Compound & Space group & Case & Functional & Remark & Result \\
\hline
t-Hf0.5Zr0.5O2 (112) slab in vacuum (P42/nmc, 8 cation layers) & - & indexed on a 3.6 × 3.6 × 5.2 Å cell, Hf and Zr in alternate planes, in-plane lattice relaxed, with areas as cut, bare & one-shot HSE06 on r²SCAN+rVV10 orbitals and geometries & not checked against measurements & bulk energy of the parent phase with respect to monoclinic P21/c bulk 125.9 meV per cation \\
gaseous AlMe3(NH3) & - & - & PBE0-D3(BJ) & - & dipole moment of the molecule, μ 4.84 D; highest occupied molecular orbital eigenvalue, ε_HOMO -6.78 eV; computed energy difference between the LUMO and the HOMO 5.91 eV; ZPE correction to the electronic energy 380.4 kJ/mol; standard molar entropy at 298 K 401 J/(mol K); harmonic vibrational frequency of the most intense IR band 749 cm⁻¹ \\
the gas-phase dissociative electron attachment e⁻ + AsH2(NCO) → AsH2⁻ + NCO & - & - & B2GP-PLYP-D3(BJ)//ωB97X-D3(BJ) & not checked against measurements & reaction threshold energy from thermochemistry at 0 K 2.14 eV \\
bare Si(100), with buckled dimers (p(2×2)) & - & intact adsorbed SiMe2Cl2, coverage 0.85 per nm² & r²SCAN on r²SCAN+rVV10 geometries & at best metastable, as a reacted form is lower & adsorbate-induced vacuum level shift relative to the adsorbate-free surface -0.76 eV \\
cubic TaC & Fm-3m & substitutional germanium on the carbon site (GeC) & r2SCAN & not checked against measurements & defect formation energy of dissolved Ge, carbon chemical potential from diamond, Ge from its bulk 4.60 eV \\
gas-phase ligand exchange Ti(N(CH3)2)4 + SiH2Cl2 → Ti(N(CH3)2)3Cl + SiH2ClN(CH3)2 & - & - & transition-state theory with Eckart tunneling on PBE0-D3(BJ)//ωB97X-D3(BJ) & not checked against measurements; overstated, as the saddle lies below the reactants & log₁₀ of the rate coefficient in cm³ molecule⁻¹ s⁻¹ at 100 °C in the high-pressure limit -17.6; log₁₀ of the rate coefficient in cm³ molecule⁻¹ s⁻¹ at 200 °C in the high-pressure limit -17.4; log₁₀ of the rate coefficient in cm³ molecule⁻¹ s⁻¹ at 300 °C in the high-pressure limit -17.3; log₁₀ of the rate coefficient in cm³ molecule⁻¹ s⁻¹ at 400 °C in the high-pressure limit -17.1 \\
antipolar orthorhombic (Pbca) HfO2 with Si on 6.25% of the cation sites & - & clamped to the polar phase's (111) plane at +2% biaxial strain, in its own lowest orientation, one quasi-random Hf30Si2O64 cell & r²SCAN+rVV10 & not checked against measurements; the polar phase is strongly distorted & energy relative to the polar orthorhombic Pca2_1 film 37.3 meV per formula unit \\
a-Al2O3 (7.2 OH/nm²) & - & bis(ethylcyclopentadienyl)ruthenium adsorbed on a full inhibitor layer of acetylacetone (enol) (bound by Hacac + OH* → C5H7O2* + H2O; 3.6 per nm²), less one molecule per cell,, supercell area 1.11 nm², p_gas = 10 Pa & transition-state theory on rev-vdW-DF2//r²SCAN+rVV10 & not checked against measurements; one patch of a glass that a learned potential made; the slab has a lower form; with estimated vibrations & log10 θeq of the intact molecule at 250 °C, neglecting reactions -9.0 \\
two H at a single O vacancy site in amorphous In Ga oxide with In and Ga in the atomic ratio 1:1 & - & average over sites & HSE06 + transition-state theory with r²SCAN prefactors & a learned potential made the glass; not checked against measurements & log10 k, k in s⁻¹, for the lowest-barrier conversion of two H on metals into one H on metal and one hydroxyl, charge state 0, 100 °C -3.6; log10 k, k in s⁻¹, for the lowest-barrier conversion of two H on metals into one H on metal and one hydroxyl, charge state 0, 250 °C 1.2; log10 k, k in s⁻¹, for the lowest-barrier conversion of two H on metals into one H on metal and one hydroxyl, charge state 0, 400 °C 3.9 \\
OH-terminated 4H-SiC(0001) (one OH per surface Si atom) & - & reaction O-H* + Ru(EtCp)2 → O-Ru(EtCp)* + EtCpH (Ru(EtCp)2 = bis(ethylcyclopentadienyl)ruthenium), supercell area 0.98 nm², p_gas = 10 Pa & transition-state theory on ωB97M-V//r²SCAN+rVV10 & r2SCAN+rVV10 missed its lab check on sticking probabilities; a higher saddle may lie on the way; crowded by its periodic images; on the hexagonally stacked one of this polytype's two terraces; the saddle covers only part of the step & log₁₀ of the net reaction rate per surface site (s⁻¹) at 150 °C, side reactions ignored -28.1; log₁₀ of the net reaction rate per surface site (s⁻¹) at 250 °C, side reactions ignored -23.2; log₁₀ of the net reaction rate per surface site (s⁻¹) at 350 °C, side reactions ignored -19.8; log₁₀ of the net reaction rate per surface site (s⁻¹) at 450 °C, side reactions ignored -17.3 \\
amorphous In-Ga-Zn oxide (In:Ga:Zn = 1:2:1) & - & O atom (neighbours Ga at 1.82 Å (which has 4 O), Ga at 1.89 Å (5 O), In at 2.09 Å (5 O); 2.66 Å from the defect) at an O vacancy (charge 0; the missing O was bonded to 1 In, 2 Ga and 1 Zn; nearest metals Ga at 1.6 Å, In at 1.7 Å, Ga at 2.5 Å, Zn at 2.6 Å and In at 3.8 Å) & LAK on r²SCAN geometries & such values missed their lab check; a learned potential made the glass & C_Q (e²qQ/h) of ¹⁷O 5.55 MHz; quadrupolar asymmetry parameter ηQ 0.37 \\
reaction MoH2Cp2* + H* → MoHCp2* + H2* on Si-terminated hexagonal MoSi2(10-11) & - & - & optB88-vdW//rev-vdW-DF2 & this method puts whole depositions too far uphill; the surface itself rearranges & reaction energy with each species adsorbed separately -0.10 eV \\
TS1 for Si-O cleavage of Si(OH)3-OSi(OH)3 (SiO2 cluster model) by aqueous F⁻ & - & 3 further explicit waters, etchant at 1 mol/L, associative path; at this point: Si-F forms & B3LYP-D4/C-PCM & - & Si-O bond distance (bond to the leaving group) 1.634 Å; absolute value of the imaginary frequency 164 cm⁻¹; bond-forming Si–F distance 2.130 Å; attack angle relative to the bond to the leaving group 84 deg \\
intermediate in the aqueous cleavage of the Si-N bond of Si(OH)3-NHSiH3 (a cluster model of silicon nitride) by two HF & - & 3 further explicit waters, etchant at 1 mol/L, its parts already together, associative path; at this point: adduct & B3LYP-D4/C-PCM & - & Si-N bond distance (bond to the leaving group) 1.989 Å; new Si–F bond length 1.700 Å; angle θ between the newly formed bond and the bond to the leaving group (LG) 177 deg \\
one Kr atom on free-standing pristine graphene & - & - & r²SCAN+rVV10 & r2SCAN+rVV10 missed its lab check on the few such cases measured; bonds of the sheet break open & potential energy at the permeation saddle point relative to infinite gas–sheet separation 19.45 eV; diffusion barrier through the sheet, starting from the physisorption site 19.57 eV \\
aqueous-phase Si–O bond scission in the SiO2 cluster model Si(OH)F2-OSiH3 by CH3COOH & - & 3 added explicit waters, c(etchant) = 1 mol/L, associative path instead of the lowest path located & PBE0-D3(BJ)/SMD//B3LYP-D4 & this method missed its lab check & activation free energy at 25 °C (largest rise from the reactants or any earlier minimum) 78.4 kJ/mol \\